* diamond (C), neutral Oᵢ, vs. pure elements, 54 atoms/cell: r²SCAN formation energy E_f 8.24 eV
* tetragonal AuAg₁₅In₄ [P4/mmm, no. 123], neutral Au(In) (site 1 of 2), vs. pure elements, 40 atoms/cell: PET-OMAD-S (machine-learned potential) formation energy E_f 0.11 eV
* tetragonal CuHg₂BS₄(100) [I-4, no. 82], 10.9-Å-thick slab: PBEsol ionisation energy 5.59 eV
* Ga7P4AsSb2 [Cm], neutral Li interstitial, 28-atom cell: r²SCAN largest atomic shift in the host crystal 0.112 angstrom
* cubic HfZrV₄ [F-43m, no. 216]: SCAN+rVV10 near-Fermi-level density of states (DOS, window half-width ≈ 0.4 eV) 1.846 states/eV per atom
* trigonal HgGeSe(11-20) [P3m1, no. 156], 9.8-Å-thick slab: r²SCAN (remark: doubtful: it includes the strain energy of another functional's geometry) γ_surf 0.11 J m-2
* InGaAs2 [Cmmm]: r²SCANh cell volume per atom 26.7 A^3/atom
* tetragonal ZrTi₂Ru₃(110) [P4/mmm, no. 123], 4.4-Å-thick slab: PBEsol near-Fermi-level density of states (DOS, window half-width ≈ 0.2 eV) 0.816 states/eV per atom